Calculated properties

Task: estimate the PBEsol result for BaSrZrPbO6 (#216).
Answer: effective mass of electrons 0.37 mₑ

Q: What does RPBE give for Ta2S5 (#59)?
A: The effective mass of electrons is 1.04 mₑ.

Task: estimate the PBE+D3 result for InGaSe2 (#160).
Answer: effective mass of electrons 0.08 mₑ

Q: What does LDA give for SnZnSeTe (R3m)?
A: The effective mass of electrons is 0.32 mₑ.

Q: What does PBE+D3(BJ) give for Sn2SSe3 (#164)?
A: The effective mass of electrons is 0.28 mₑ.

Task: estimate the PBE+D3(BJ) result for LiOH (lithium hydroxide) (#129) (+2% biaxial strain in the (001) plane, other dimensions held).
Answer: effective mass of electrons 0.67 mₑ

Q: What does PBEsol give for rock-salt rubidium bromide (-1.5% biaxial strain in the (110) plane)?
A: The effective mass of electrons is 0.36 mₑ.

Task: estimate the PBE result for LaCuTi2O6 (#123) (remark: doubtful).
Answer: effective mass of electrons 0.65 mₑ

Q: What does r²SCAN give for InSc2AlN4 (P-4m2) (+0.75% biaxial strain in the (001) plane)?
A: The effective mass of electrons is 0.32 mₑ.

Task: estimate the r²SCAN result for BaSrHfTiO6 (P4/nmm) (remark: doubtful).
Answer: effective mass of electrons 0.73 mₑ

Q: What does PBEsol give for ScNbO4 (scandium niobate) (#115) (remark: doubtful)?
A: The effective mass of electrons is 0.60 mₑ.

Task: estimate the PBEsol+D3 result for AlN (aluminum nitride) (#194) (+0.75% uniaxial strain along [11-20]) (remark: doubtful).
Answer: effective mass of electrons 0.44 mₑ

Task: estimate the PBEsol result for Ge3Si3N8 (#143) (+3% biaxial strain in the (11-20) plane).
Answer: effective mass of electrons 0.36 mₑ

Q: What does PBEsol give for SrCaHf2O6 (#123)?
A: The effective mass of electrons is 0.48 mₑ.

Q: What does LDA+U give for LiBiV4O12 (P-1) (at 7.5 GPa) (remark: doubtful)?
A: The effective mass of electrons is 1.32 mₑ.

Task: estimate the PBE result for ScBiAl2O6 (R3) (+0.8% uniaxial strain along [1-100]).
Answer: effective mass of electrons 0.64 mₑ